tetragonal ZnPt₂Y (space group P4/mmm) | OFR2 | density of states within about 0.4 eV of the Fermi energy 0.250 states/eV per atom
FePtPdCu (space group I-4m2), neutral Cu-on-Fe antisite, 32-atom cell | mBEEF | density of states within about 0.4 eV of the Fermi energy 0.457 states/eV per atom | spin polarization around the Fermi energy -38.10 % | total magnetic moment per cell 28.52 μB | largest single-site spin moment (m_max) 3.443 μB
hexagonal Ru₃Sc₃Ge₂Si (space group P6̄2m), neutral H interstitial defect, 27-atom simulation cell | HSE | density of states within about 0.4 eV of the Fermi energy 0.215 states/eV per atom
cubic AlNiRuMg (space group F4̄3m), neutral Mg-on-Ni antisite defect, 32-atom simulation cell | GGA-PBEsol | density of states within about 0.4 eV of the Fermi energy 0.392 states/eV per atom
MoP2 (space group Cmc21), As substituting for Mo, 25% As | GGA-PBEsol | density of states within about 0.4 eV of the Fermi energy 0.285 states/eV per atom
hexagonal Zr₅BSn₃ (space group P6₃/mcm), Bi-for-Sn substitution, 1/12 substitution | GGA-PBEsol | density of states within about 0.4 eV of the Fermi energy 0.597 states/eV per atom
tetragonal CuRh₃Sc₄ (space group P4/mmm), neutral vacancy on the Cu sublattice, 32-atom simulation cell | GGA-PBEsol | density of states within about 0.4 eV of the Fermi energy 0.545 states/eV per atom
Sc3CoAl5 (space group Amm2), neutral Co interstitial, 36-atom cell | r2SCAN+rVV10 | density of states within about 0.4 eV of the Fermi energy 0.494 states/eV per atom